Formula & Symmetry & System & Functional & Remark & Highest zone-center phonon frequency [cm⁻¹] \\
\hline
anti-CdCl2-type diyttrium carbide & - & +4.5% [11$\bar{2}$0]/[1$\bar{1}$00] shear strain & DFT (r2SCAN) & without LO-TO splitting & 410 \\
hafnium(IV) nitride & C2/m & -0.75% biaxial strain parallel to (001) & DFT (PBEsol) & without LO-TO splitting & 759 \\
Sc$_2$Co$_3$Pt & R$\bar{3}$m & - & DFT (PBEsol) & without LO-TO splitting & 318 \\
Fe2SnGe & P4/mmm & - & PET-OMat-S (machine-learned potential) & without LO-TO splitting & 276 \\
Ag4Sn2S2Te3Se & P1 & - & DFT (PBEsol) & without LO-TO splitting & 276 \\
NbAsP & C2/m & +1.2% [001]/[010] shear strain & N12 & without LO-TO splitting & 399 \\
CdZnSSe & P$\bar{4}$m2 & - & DFT (PBEsol) & without LO-TO splitting & 296 \\
LaTiNiAs2 & I-4m2 & - & PET-OMat-S (machine-learned potential) & without LO-TO splitting & 302 \\
Ti$_2$CoH$_2$ & I4/mmm & - & PET-OMat-S (machine-learned potential) & without LO-TO splitting & 1274 \\
ordered Ge$_{0.2}$Si$_{0.8}$C & I$\bar{4}$m2 & - & PET-OMAD-S (machine-learned potential) & without LO-TO splitting & 894 \\
Zn$_3$STe$_2$ & Cmc2$_1$ & - & Stillinger-Weber (force field) & without LO-TO splitting & 432 \\
MgBe$_2$Zn$_2$S$_5$ & R3m & - & DFT (r2SCAN) & without LO-TO splitting & 615 \\
BiTeF & P6$_3$mc & - & DFT (r2SCAN) & without LO-TO splitting & 213 \\
CaSb$_2$S$_3$O & Cm & cell parameters taken from CaIn$_2$S$_3$O & DFT (PBEsol) & without LO-TO splitting & 419 \\
WCu$_5$ & Cmmm & - & DFT (r2SCAN) & without LO-TO splitting & 234 \\
ordered In$_{0.25}$Ga$_{0.75}$N & R3m & +1.5% [1$\bar{1}$00]/[11$\bar{2}$0] shear strain & DFT (r2SCAN) & without LO-TO splitting & 729 \\
zinc silicon nitride & I$\bar{4}$2d & -1% biaxial strain parallel to (110) & DFT (PBEsol) & without LO-TO splitting & 894 \\
cesium hydrosulfide & P2$_1$/m & - & DFT (r2SCAN) & without LO-TO splitting & 2661 \\
In$_3$Al$_2$P$_3$As$_2$ & Imm2 & -1% biaxial strain parallel to (001) & DFT (r2SCAN) & without LO-TO splitting & 424 \\
Cs$_2$LiAlCl$_6$ & Fm$\bar{3}$m & +2.25% biaxial strain parallel to (111) & PET-OMAD-S+D3(BJ) (machine-learned potential) & without LO-TO splitting & 339 \\
RbCdP & P63/mmc & on the lattice of KCdP & GAM & without LO-TO splitting & 247 \\
Hf3SSe4Te & P3m1 & -1% uniaxial strain along [11-20] & rVV10 & without LO-TO splitting & 284 \\
orthorhombic nickel germanide & Pnma & -1% biaxial strain parallel to (001) & DFT (r2SCAN) & without LO-TO splitting & 285 \\
ScAgGa & P-6m2 & - & DFT (PBEsol) & without LO-TO splitting & 214 \\
AuSnSb2 & Cmmm & - & DFT-LDA & without LO-TO splitting & 145 \\
C11b Ti$_2$Pd & - & - & DFT (r2SCAN) & without LO-TO splitting & 319 \\
LiNi$_2$Si & Fm$\bar{3}$m & - & DFT (PBEsol) & without LO-TO splitting & 519 \\
CuIn & P6$_3$/mmc & uniaxial strain ε = -1.5% along [1$\bar{1}$00] & MACE-MPA-0 (machine-learned potential) & without LO-TO splitting & 205 \\
InGaPAs & P3m1 & +1.6% biaxial strain parallel to (10$\bar{1}$0) & DFT (r2SCAN) & without LO-TO splitting & 350 \\
Nb2Pt & I4/mcm & +0.8% biaxial strain in the (001) plane & DFT (r2SCAN) & without LO-TO splitting & 267 \\
SrIrZn$_2$ & R3m & -4.5% (0001) biaxial strain, out-of-plane dimension fixed & DFT (PBEsol) & without LO-TO splitting & 290 \\
VPdAl2 intermetallic & P4/mmm, no. 123 & - & HISS & without LO-TO splitting & 377 \\